Mg$_6$S$_2$Se$_3$Te (P3m1), neutral magnesium-site vacancy (VMg) (next to 3 Se and 1 Te), calculated in a cell of 48 atoms by DFT-PBEsol → calculated largest energy gap near the Fermi level 1.595 eV, calculated electronic gap between occupied and empty levels 0.000 eV
WTiTe$_4$ (P$\bar{6}$m2) by DFT (LDA) (remark: doubtful: the average over energy may be far from the value at the Fermi level itself, and can even change the other way) → electronic density of states near the Fermi level (within about 0.4 eV) 0.454 states/eV per atom
Pb$_6$SiO$_8$ (P6$_3$mc), neutral interstitial copper ($\mathrm{Cu_{i}}$), calculated in a cell of 30 atoms by DFT-PBEsol → maximum change in position of a host atom 0.535 Å
SnGe2Te3 (Cm) by DFT-PBE (remark: doubtful: it includes the strain energy of another functional's geometry) → ΔH$_f$ -0.13 eV atom⁻¹
PbCdSSe (R3m), (11$\bar{2}$0) surface plane, 6.1 Å slab by DFT-r2SCAN → valence band maximum below the vacuum level 5.19 eV
CoNi3O6 (R3) by DFT-HSE06 → calculated band gap 0.00 eV
HfTiGe$_2$ (Amm2), (010) surface plane, 3.8 Å slab by DFT-PBEsol → electronic density of states near the Fermi level (within about 0.2 eV) 1.214 states/eV per atom
dhcp Pd (P6$_3$/mmc) by DFT-PBEsol (remark: doubtful) → electronic density of states near the Fermi level (within about 0.4 eV) 1.630 states/eV per atom
Ga$_3$AlAs$_4$ (P3m1), neutral aluminum on the arsenic site (AlAs) (site 4 of 4), supercell size: 32 atoms, reference: pure elements by DFT-PBEsol (remark: doubtful: it includes the strain energy of another functional's geometry) → defect formation enthalpy ΔH$_f$ 1.99 eV
TaN (I4$_1$md) by SevenNet-0 (machine-learned potential) → C44 136.8 GPa, Poisson's ratio (Voigt–Reuss–Hill average) 0.308, polycrystalline longitudinal elastic wave velocity v$_l$ 6.014 km/s, transverse elastic wave velocity in the polycrystal 3.171 km/s, θ$_D$ from the mean sound velocity 474.9 K
CaAg$_2$P$_2$ (I4/mmm) by SevenNet-l3i5 (machine-learned potential) → C11 100.1 GPa, C12 41.04 GPa, C13 52.01 GPa, C33 104.1 GPa, C44 -1.98 GPa
ZnAlGaSe$_4$ (I$\bar{4}$) by HSE06@PBE → calculated band gap 2.89 eV